RbCrO₃Cl (P2₁/c, No. 14), (001) slab, O termination above O, from the bulk band edges | r2SCAN | E_vac − E_VBM: 7.71 eV
BaLaCuTe₃ (Pnma, No. 62), (101) slab, Cu termination above Te and Te, from the bulk band edges | HSE06 | E_vac − E_VBM: 5.58 eV